Simulation summary

Crystal, Case, Method, r(Al-S) [angstrom]
gaseous AlS⁻, "singlet, anion of: aluminium monosulfide", ωB97X-D3(BJ), 2.081